Computed values

gas-phase dissociative ionization e⁻ + Zn(tBu)2 → Zn(tBu)⁺ + tBu + 2 e⁻ / r2SCAN-D4//ωB97X-D3(BJ) (remark: not checked against measurements) / Eth (thermochemical, 0 K) 8.72 eV
an O vacancy near the interface of SiO2 on Si(111), 3.8 Å into the amorphous SiO2 from interface 2, at a site bonded to 2 Si / HSE (remark: one site in one model; shallow levels aren't counted) / q for all EF within the Si band gap 0.00 e
Al(C2H5)Cl2 adsorbed on Al-terminated Al3Ti(110) / RPBE//rev-vdW-DF2 (remark: the same calculation in rev-vdW-DF2 missed its lab check) / binding energy to the surface (negative if bound) -0.87 eV / formation energy relative to Al(s), CH4(g), HCl(g) and H2(g) -1.36 eV
CHCHCHCCHCHC* dissociation to CCHCHCCHCHC* + H* at the (211) surface of rhodium / optB88-vdW//rev-vdW-DF2 (remark: not checked against measurements) / reaction energy with each species adsorbed separately -0.55 eV
isolated neutral O–Ne atom pair, spin treatment: unrestricted, state: lowest found / scalar-relativistic ωB97M-V (remark: unlike r2SCAN's) / number of excess majority-spin electrons at a distance of 0.45 Å 2 / number of excess majority-spin electrons at a distance of 1.5 Å 0.00
S segregant at the coincidence interface between Cu(111) and β-Si3N4(0001), 1 solute per 0.50 nm², 9:1 surface unit cell match, twist angle 0°, Si3N4 strain -0.3% and -0.3% / r²SCAN (remark: not checked against measurements; an idealized interface, with no sites tried inside the Si3N4) / impurity segregation energy from substitutional solution in bulk copper, energetically most favourable site (negative if bound) -0.95 eV
EtSH adsorbed on bare hexagonal La2O3(0001), coverage 0.83 per nm², reacted: split into C2H5S (on La) and H (on O), 1 S-H bond opened / RPBE-D3//r2SCAN+rVV10 (remark: not checked against measurements; other products may be lower) / reactive adsorption energy E_ads vs. gas-phase adsorbate (more negative = stronger binding) -1.02 eV
reaction TaCl5(g) + SiH4(g) → Ta(SiH3)Cl4(g) + HCl(g) / transition-state theory with Eckart tunneling on ωB97M-V//ωB97X-D3(BJ) (remark: not checked against measurements) / log10 of the per-collision reaction probability at 100 °C in the high-pressure limit -24.2 / log10 of the per-collision reaction probability at 200 °C in the high-pressure limit -19.7 / log10 of the per-collision reaction probability at 300 °C in the high-pressure limit -16.8 / log10 of the per-collision reaction probability at 400 °C in the high-pressure limit -14.7
aqueous [As(C4H3O6)(OH)3]⁻, octahedral, singlet, ligand bound by 2 alcohol O and 1 carboxyl O, protonated at carboxyl O; ligand, in any protonation state: L-tartrate / B3LYP-D4/C-PCM with no outer waters / shortest bond length from As to the ligand's alcohol O 1.866 Å / longest bond length from As to the ligand's alcohol O 1.893 Å / As–O(carboxyl) distance 2.004 angstrom / shortest As–OH bond length 1.800 angstrom / As–OH bond length (max) 1.825 angstrom
gas-phase dissociative ionization e⁻ + Mo(EtCp)(CO) → Mo(CO)⁺ + EtCp + 2 e⁻ / ωB97M-V//ωB97X-D3(BJ) (remark: not checked against measurements) / Eth (thermochemical, 0 K) 10.27 eV
wz-GaN:Ca,Hf with 16.7% Ca and 16.7% Hf as percentages of all cation sites, cell relaxed to zero stress, single Ga32Ca8Hf8N48 SQS, lowest-energy polarization inversion path found with no imposed uniformity, 48 f.u. / HSE06 on r2SCAN+rVV10 geometries (remark: not checked against measurements) / activation barrier for ferroelectric switching 62.5 meV per formula unit
AlIr (Pm-3m), one N atom captured by the Al monovacancy, N neighboring 3 Al and 2 Ir, vacancy creation included, reference states: N2(g) for added N, elemental aluminum for removed Al / r2SCAN+rVV10 on rescaled r2SCAN geometries (remark: not checked against measurements; the real crystal is probably full of vacancies, unlike this ideal one) / dissolution energy neglecting zero-point vibrations 4.59 eV / heat of solution with the ZPE correction calculated in r2SCAN 4.63 eV